Computed values

wurtz-stannite Ag₂HgGeS₄ was studied in HSE06, where its calculated smallest valence-to-conduction band separation at the same k-point equals 1.32 eV and its calculated fundamental gap including spin–orbit effects equals 1.31 eV. Within HSE06, tetragonal LiCuAl₂Te₄ (I4̄) is found to have a calculated smallest valence-to-conduction band separation at the same k-point of 2.58 eV and a calculated fundamental gap including spin–orbit effects of 2.36 eV. hexagonal LiTl₃Mo₂O₈ (P6₃mc) was studied in HSE06, where its calculated smallest valence-to-conduction band separation at the same k-point equals 5.04 eV, its calculated fundamental gap including spin–orbit effects equals 4.71 eV, its mass density equals 6.10 g/cc and its formation energy ΔE_cp relative to the most competing phases equals 0 meV/atom. Ca3AsN (Pnma) was studied in HSE06, where its calculated smallest valence-to-conduction band separation at the same k-point equals 1.70 eV and its calculated fundamental gap including spin–orbit effects equals 1.66 eV. Within HSE06, SnSiO4 (I-4) is found to have a calculated smallest valence-to-conduction band separation at the same k-point of 5.43 eV and a mass density of 3.17 g/cc. Within HSE06, tetragonal Sm₂O₂Te (I4/mmm) (remark: 4f levels left out) is found to have a calculated smallest valence-to-conduction band separation at the same k-point of 2.99 eV and a calculated fundamental gap including spin–orbit effects of 2.03 eV. Within HSE06, CaTiGeO5 (C2/c) is found to have a calculated smallest valence-to-conduction band separation at the same k-point of 4.60 eV, a calculated fundamental gap including spin–orbit effects of 4.52 eV, a mass density of 4.12 g/cc and a formation energy ΔE_cp relative to the most competing phases of -21 meV/atom. Within r²SCANh, monoclinic Cu₂NiSiO₅ (C2/m) is found to have a calculated smallest valence-to-conduction band separation at the same k-point of 2.70 eV and a mass density of 4.86 g/cc. tetragonal ordered Hg₀.₅Cd₀.₅Te (P4̄m2) was studied in HSEsol, where its calculated smallest valence-to-conduction band separation at the same k-point equals 0.67 eV, its mass density equals 6.95 g/cc and its formation energy ΔE_cp relative to the most competing phases equals 4 meV/atom. Within HSE06, ZnHfF6 (R-3) is found to have a calculated smallest valence-to-conduction band separation at the same k-point of 9.16 eV. Within HSE06, Ba2LaPaO6 (Fm-3m) is found to have a calculated smallest valence-to-conduction band separation at the same k-point of 5.02 eV and a calculated fundamental gap including spin–orbit effects of 4.62 eV. Within HSE06, sulfospurrite (Ca₅Si₂O₈(SO₄)) is found to have a calculated smallest valence-to-conduction band separation at the same k-point of 6.22 eV.